[vdW-DF3-opt1] MgHg3S2Te2 [Pm] (remark: doubtful: it includes the strain energy of another functional's geometry): formation enthalpy = -0.34 eV atom⁻¹
[PET-OMAD-S+D3(BJ) (machine-learned potential)] ordered GaTe0.25Se0.75 [Pm, no. 6]: formation enthalpy = -0.44 eV atom⁻¹
[r2SCAN+SOC] stannite Cu2HgGeS4 [I-42m, no. 121] (remark: doubtful: it includes the strain energy of another functional's geometry): formation enthalpy = -0.40 eV atom⁻¹
[optB88-vdW] Pb3Cd2SeTe4 [R-3m]: formation enthalpy = -0.41 eV atom⁻¹
[MACE-MPA-0 (machine-learned potential)] Rh3Cu6In2Sn [C2/m, no. 12]: formation enthalpy = -0.17 eV atom⁻¹
[LDA] MgLaPdAg [R3m, no. 160]: formation enthalpy = -0.50 eV atom⁻¹
[PET-OMAD-S (machine-learned potential)] LuTa2Ru3 [P4/mmm, no. 123]: formation enthalpy = -0.45 eV atom⁻¹
[r2SCAN+D3(BJ)] Al4SeS3H4 [P1]: formation enthalpy = -0.66 eV atom⁻¹
[PET-MAD-S 1.6 (machine-learned potential)] InPbI2Br [Cm]: formation enthalpy = -0.88 eV atom⁻¹
[r²SCAN] ordered PbZnS0.5Se1.5 [R3m, no. 160]: formation enthalpy = -0.62 eV atom⁻¹
[HSE06] Ba4AsSbBr2 [P2/m, no. 10]: formation enthalpy = -1.78 eV atom⁻¹
[r²SCAN] HfMoSi4C6 [Pmm2, no. 25]: formation enthalpy = -0.11 eV atom⁻¹
[LAK] Cs3HF2 [P-3m1, no. 164] (remark: doubtful: it includes the strain energy of another functional's geometry): formation enthalpy = -2.07 eV atom⁻¹
[PET-MAD-S 1.6 (machine-learned potential)] SnPb5C4Ge2 [P1, no. 1]: formation enthalpy = 1.02 eV atom⁻¹
[r2SCAN+rVV10] CaZnO2 [P4/mmm, no. 123]: formation enthalpy = -2.26 eV atom⁻¹
[LDA] MoRhCu4 [F-43m, no. 216]: formation enthalpy = 0.11 eV atom⁻¹
[mBEEF] Zr4MgSn [I422, no. 97] (remark: doubtful: it includes the strain energy of another functional's geometry): formation enthalpy = -0.17 eV atom⁻¹
[PET-OMat-S (machine-learned potential)] ordered Cs0.5K0.5NaTe [P4mm, no. 99]: formation enthalpy = -1.01 eV atom⁻¹
[LDA] In2Bi3SbTe2 [P1, no. 1] (remark: doubtful: it includes the strain energy of another functional's geometry): formation enthalpy = -0.11 eV atom⁻¹
[PBEsol] MgNa2SnSSe3 [Cm, no. 8]: formation enthalpy = -0.86 eV atom⁻¹
[PBEsol] CaYPd4Mg2 [P-6m2, no. 187]: formation enthalpy = -0.70 eV atom⁻¹
[WC] HfPdCuIn [F-43m, no. 216]: formation enthalpy = -0.48 eV atom⁻¹
[HSE06] HfTaGa [Fmmm, no. 69]: formation enthalpy = -0.44 eV atom⁻¹
[mBEEF] YHfB4 [Immm, no. 71]: formation enthalpy = -0.75 eV atom⁻¹